{"compound": "Li4CuNBr2", "space_group": "Immm, orthorhombic", "method": "r²SCAN+D4", "remark": "doubtful", "hole mass (harmonic mean over directions) [m_e]": 1.088}